{"compound": "hydroxylated monoclinic HfO2(-111), with 2.3 terminal OH and 2.3 bridging OH per nm²", "system": "reaction [C6H5N]H* + Ru(EtCp)2 → [C6H5N]Ru(EtCp)* + EtCpH (Ru(EtCp)2 = bis(ethylcyclopentadienyl)ruthenium) at a full inhibitor layer of aniline (bound by aniline + OH* → C6H6N* + H2O; 4.6 per nm²), 1.31 nm² cell, gas at 10 Pa", "method": "transition-state theory on r2SCAN+rVV10", "remark": "not checked against measurements; from a constrained structure, not a true saddle; with estimated vibrations", "Arrhenius E_a of the reaction from the adsorbed state at 250 °C [eV]": 10.41, "log10 of the pre-exponential factor for the reaction from the adsorbed state in s⁻¹ at 250 °C": 13.2, "log10 of the rate constant from the adsorbed state in s⁻¹ at 250 °C": -87.1, "decadic logarithm of the reaction probability per incident molecule at 250 °C": -100.4}